Hf3VSe8 (space group R-3m, rhombohedral) was studied in r²SCAN+rVV10, where its magnetic moment at the V site equals 1.41 μ_B.
Zn3MnCr8Se16 (space group R3m) was studied in r²SCAN, where its magnetic moment at the Mn site equals 4.20 μ_B.
Within r²SCAN, CoPt5 (space group P4/mmm) is found to have a magnetic moment at the Co site of 2.27 μ_B.
CuMg30NiO32 (space group P4/mmm) was studied in r²SCAN+U, where its magnetic moment at the Cu site equals 0.72 μ_B and its magnetic moment at the Ni site equals 1.67 μ_B.
MoMn2Co (space group Fm-3m, cubic) was studied in r²SCAN, where its magnetic moment at the Mo site equals -1.18 μ_B, its magnetic moment at the Mn site equals 2.73 μ_B and its magnetic moment at the Co site equals 1.49 μ_B.
Sc2CoSi2 (space group C2/m, monoclinic) was studied in r²SCAN, where its magnetic moment at the Co site equals 0.65 μ_B.
Within r²SCAN+U, KPu2Br6 (space group P-31m, trigonal) is found to have a magnetic moment at the Pu site of 5.21 μ_B.
CoNi15Al4 (space group P4/mmm, tetragonal) was studied in r²SCAN, where its magnetic moment at the Co site equals 2.10 μ_B.
Within r²SCAN, Ni2Cu (space group Immm, orthorhombic) is found to have a magnetic moment at the Ni site of 0.67 μ_B.
Within r²SCAN, Y3Fe13B2 (space group P6/mmm, hexagonal) is found to have a magnetic moment at the B site of -0.20 μ_B.
Within r²SCAN, Ag3Bi3NpS8 (space group R-3m, rhombohedral) is found to have a magnetic moment at the Np site of 2.96 μ_B.
Within r²SCAN, NbPd2Cu (space group I4/mmm, tetragonal) is found to have a magnetic moment at the Nb site of 0.10 μ_B.
Within r²SCAN, Na3Cr2SbS6 (space group C2/m, monoclinic) is found to have a magnetic moment at the Cr site of 2.82 μ_B.
Within r²SCAN+rVV10, KNpPuCl6 (space group P-31c, trigonal) is found to have a magnetic moment at the Np site of 3.83 μ_B and a magnetic moment at the Pu site of 5.26 μ_B.
Ni9InAl2 (space group P4/mmm) was studied in r²SCAN, where its magnetic moment at the Al site equals -0.03 μ_B.
Within r²SCAN+rVV10, Cs4NaPu3Br12 (space group Im-3m) is found to have a magnetic moment at the Pu site of 5.27 μ_B.